Computed values

AlSrON (Pca2_1, #29) was studied in DFT (r2SCAN) (remark: without LO-TO splitting), where its highest optical phonon frequency at Γ equals 814 cm^-1.
Within r2SCAN+U, MnSbF4 (I4_1/amd, #141) (remark: without LO-TO splitting) is found to have a highest optical phonon frequency at Γ of 437 cm^-1.
Within r2SCAN+U, Mn2CrF6 (P42/mnm) (remark: has imaginary modes; without LO-TO splitting) is found to have a highest optical phonon frequency at Γ of 489 cm^-1.
Within r2SCAN+rVV10, AgRbTe (P6_3/mmc, #194) (remark: without LO-TO splitting) is found to have a highest optical phonon frequency at Γ of 137 cm^-1.